Computed values

- triclinic As2 Cu13 (P1̄): r²SCAN principal component of the electric field gradient at the arsenic site 4.69 ×10²¹ V/m², asymmetry parameter η of the As EFG tensor 0.61, magnitude of the As quadrupole coupling constant 35.2 MHz, maximum arsenic nuclear quadrupole resonance (NQR) frequency 18.7 MHz
- tetragonal C1 Fe1 La2 Zn1 (P4/mmm): r²SCAN principal component of the electric field gradient at the lanthanum site -31.9 ×10²¹ V/m², asymmetry parameter η of the La EFG tensor 0.07, magnitude of the La quadrupole coupling constant 159 MHz, maximum lanthanum nuclear quadrupole resonance (NQR) frequency 34.0 MHz, principal component of the electric field gradient at the iron site -13.3 ×10²¹ V/m², asymmetry parameter η of the Fe EFG tensor 0.00
- NaCe2(PO4)3 (Cc): r²SCAN principal component of the electric field gradient at the sodium site 1.01 ×10²¹ V/m², asymmetry parameter η of the Na EFG tensor 0.47, magnitude of the Na quadrupole coupling constant 2.54 MHz, maximum sodium nuclear quadrupole resonance (NQR) frequency 1.31 MHz
- orthorhombic Au1 Na1 Sn1 (Pnma): r²SCAN principal component of the electric field gradient at the sodium site 0.47 ×10²¹ V/m², asymmetry parameter η of the Na EFG tensor 0.39, magnitude of the Na quadrupole coupling constant 1.18 MHz, maximum sodium nuclear quadrupole resonance (NQR) frequency 0.605 MHz, principal component of the electric field gradient at the tin site -9.60 ×10²¹ V/m², asymmetry parameter η of the Sn EFG tensor 0.71
- rhombohedral Rb1 S1 Se1 U1 (R3m): r2SCAN+rVV10 principal component of the electric field gradient at the rubidium site -6.33 ×10²¹ V/m², asymmetry parameter η of the Rb EFG tensor 0.00, magnitude of the Rb quadrupole coupling constant 20.4 MHz, maximum rubidium nuclear quadrupole resonance (NQR) frequency 10.2 MHz, principal component of the electric field gradient at the selenium site 0.98 ×10²¹ V/m², asymmetry parameter η of the Se EFG tensor 0.00
- Ca2Rh2Cu (Immm): r²SCAN principal component of the electric field gradient at the copper site -3.45 ×10²¹ V/m², asymmetry parameter η of the Cu EFG tensor 0.86, magnitude of the Cu quadrupole coupling constant 18.3 MHz, maximum copper nuclear quadrupole resonance (NQR) frequency 10.2 MHz
- monoclinic In1 Na3 O8 P2 (C2/m): r²SCAN principal component of the electric field gradient at the indium site -4.35 ×10²¹ V/m², asymmetry parameter η of the In EFG tensor 0.60, magnitude of the In quadrupole coupling constant 81.2 MHz, maximum indium nuclear quadrupole resonance (NQR) frequency 13.1 MHz, principal component of the electric field gradient at the phosphorus site -2.22 ×10²¹ V/m², asymmetry parameter η of the P EFG tensor 0.26
- tetragonal Ba4 In1 Pd4 (P4₂/n): r²SCAN principal component of the electric field gradient at the barium site -10.4 ×10²¹ V/m², asymmetry parameter η of the Ba EFG tensor 0.27, magnitude of the Ba quadrupole coupling constant 59.6 MHz, maximum barium nuclear quadrupole resonance (NQR) frequency 30.2 MHz, principal component of the electric field gradient at the palladium site -9.58 ×10²¹ V/m², asymmetry parameter η of the Pd EFG tensor 0.46
- monoclinic Co₃(C₄O₄)₂(OH)₂ (C2/m): r²SCAN principal component of the electric field gradient at the hydrogen site 4.50 ×10²¹ V/m², asymmetry parameter η of the H EFG tensor 0.00, magnitude of the H quadrupole coupling constant 0.311 MHz, maximum hydrogen nuclear quadrupole resonance (NQR) frequency 0.233 MHz
- rhombohedral C₁₅H₂₁Br₃ (R3): r2SCAN+rVV10 principal component of the electric field gradient at the bromine site 68.4 ×10²¹ V/m², asymmetry parameter η of the Br EFG tensor 0.03, magnitude of the Br quadrupole coupling constant 510 MHz, maximum bromine nuclear quadrupole resonance (NQR) frequency 255 MHz
- tetragonal In1 Ir1 Y2 (P4/mmm): r²SCAN principal component of the electric field gradient at the yttrium site 0.34 ×10²¹ V/m², asymmetry parameter η of the Y EFG tensor 0.00, principal component of the electric field gradient at the indium site -8.14 ×10²¹ V/m², asymmetry parameter η of the In EFG tensor 0.00, magnitude of the In quadrupole coupling constant 152 MHz, maximum indium nuclear quadrupole resonance (NQR) frequency 25.3 MHz
- orthorhombic Al1 Cl1 Po1 (Pnnm): r2SCAN+rVV10 principal component of the electric field gradient at the chlorine site 11.9 ×10²¹ V/m², asymmetry parameter η of the Cl EFG tensor 0.04, magnitude of the Cl quadrupole coupling constant 23.5 MHz, maximum chlorine nuclear quadrupole resonance (NQR) frequency 11.8 MHz
- orthorhombic hafnium carbodiimide (Pbcn): r²SCAN principal component of the electric field gradient at the hafnium site 9.37 ×10²¹ V/m², asymmetry parameter η of the Hf EFG tensor 0.94, magnitude of the Hf quadrupole coupling constant 764 MHz, maximum hafnium nuclear quadrupole resonance (NQR) frequency 148 MHz, principal component of the electric field gradient at the carbon site -3.84 ×10²¹ V/m², asymmetry parameter η of the C EFG tensor 0.16
- MgHfZr4 (P21/m): r²SCAN principal component of the electric field gradient at the magnesium site 1.01 ×10²¹ V/m², asymmetry parameter η of the Mg EFG tensor 0.11, magnitude of the Mg quadrupole coupling constant 4.85 MHz, maximum magnesium nuclear quadrupole resonance (NQR) frequency 1.45 MHz, principal component of the electric field gradient at the hafnium site 8.67 ×10²¹ V/m², asymmetry parameter η of the Hf EFG tensor 0.80
- monoclinic (NH₄)₂Pd(C₂O₄)₂·2H₂O (P2₁/c): r2SCAN+rVV10 principal component of the electric field gradient at the nitrogen site -0.41 ×10²¹ V/m², asymmetry parameter η of the N EFG tensor 0.19, magnitude of the N quadrupole coupling constant 0.202 MHz, maximum nitrogen nuclear quadrupole resonance (NQR) frequency 0.162 MHz
- trigonal Ir2 Sc2 Zr1 (P3̄m1): r²SCAN principal component of the electric field gradient at the scandium site -2.67 ×10²¹ V/m², asymmetry parameter η of the Sc EFG tensor 0.00, magnitude of the Sc quadrupole coupling constant 14.2 MHz, maximum scandium nuclear quadrupole resonance (NQR) frequency 3.04 MHz, principal component of the electric field gradient at the zirconium site 9.46 ×10²¹ V/m², asymmetry parameter η of the Zr EFG tensor 0.00
- Y2Pd5Ga4 (Fmmm): r²SCAN principal component of the electric field gradient at the yttrium site 3.19 ×10²¹ V/m², asymmetry parameter η of the Y EFG tensor 0.79, principal component of the electric field gradient at the gallium site -8.87 ×10²¹ V/m², asymmetry parameter η of the Ga EFG tensor 0.47, magnitude of the Ga quadrupole coupling constant 36.7 MHz, maximum gallium nuclear quadrupole resonance (NQR) frequency 19.0 MHz
- monoclinic C₁₄H₁₂BrNO₂ (Pc): r2SCAN+rVV10 principal component of the electric field gradient at the nitrogen site -7.49 ×10²¹ V/m², asymmetry parameter η of the N EFG tensor 0.10, magnitude of the N quadrupole coupling constant 3.70 MHz, maximum nitrogen nuclear quadrupole resonance (NQR) frequency 2.87 MHz, principal component of the electric field gradient at the bromine site 72.9 ×10²¹ V/m², asymmetry parameter η of the Br EFG tensor 0.08
- rhombohedral Cs2 Cu3 K1 P2 (R3̄m): r2SCAN+rVV10 principal component of the electric field gradient at the cesium site 2.56 ×10²¹ V/m², asymmetry parameter η of the Cs EFG tensor 0.00, magnitude of the Cs quadrupole coupling constant 0.212 MHz, maximum cesium nuclear quadrupole resonance (NQR) frequency 0.046 MHz, principal component of the electric field gradient at the potassium site -1.89 ×10²¹ V/m², asymmetry parameter η of the K EFG tensor 0.00
- FrTiTe2 (C2/c): r2SCAN+rVV10 principal component of the electric field gradient at the francium site 5.62 ×10²¹ V/m², asymmetry parameter η of the Fr EFG tensor 0.79, principal component of the electric field gradient at the titanium site -3.38 ×10²¹ V/m², asymmetry parameter η of the Ti EFG tensor 0.14, magnitude of the Ti quadrupole coupling constant 20.2 MHz, maximum titanium nuclear quadrupole resonance (NQR) frequency 4.31 MHz
- Ti2FeAs (P21/m): r²SCAN principal component of the electric field gradient at the iron site -3.09 ×10²¹ V/m², asymmetry parameter η of the Fe EFG tensor 0.38, principal component of the electric field gradient at the arsenic site 4.20 ×10²¹ V/m², asymmetry parameter η of the As EFG tensor 0.22, magnitude of the As quadrupole coupling constant 31.6 MHz, maximum arsenic nuclear quadrupole resonance (NQR) frequency 15.9 MHz
- tetragonal Co1 Ni1 Pt1 Rh1 (I4̄m2): r²SCAN principal component of the electric field gradient at the cobalt site 2.45 ×10²¹ V/m², asymmetry parameter η of the Co EFG tensor 0.00, magnitude of the Co quadrupole coupling constant 24.9 MHz, maximum cobalt nuclear quadrupole resonance (NQR) frequency 5.34 MHz, principal component of the electric field gradient at the nickel site 0.85 ×10²¹ V/m², asymmetry parameter η of the Ni EFG tensor 0.00
- hexagonal Au1 Cs2 K3 P2 (P6₃/mmc): r2SCAN+rVV10 principal component of the electric field gradient at the cesium site -2.69 ×10²¹ V/m², asymmetry parameter η of the Cs EFG tensor 0.00, magnitude of the Cs quadrupole coupling constant 0.223 MHz, maximum cesium nuclear quadrupole resonance (NQR) frequency 0.048 MHz, principal component of the electric field gradient at the phosphorus site 2.23 ×10²¹ V/m², asymmetry parameter η of the P EFG tensor 0.00
- monoclinic C₁₅H₁₃NO (Cc): r2SCAN+rVV10 principal component of the electric field gradient at the oxygen site -14.6 ×10²¹ V/m², asymmetry parameter η of the O EFG tensor 0.32, magnitude of the O quadrupole coupling constant 9.06 MHz, maximum oxygen nuclear quadrupole resonance (NQR) frequency 2.66 MHz, principal component of the electric field gradient at the nitrogen site -7.24 ×10²¹ V/m², asymmetry parameter η of the N EFG tensor 0.29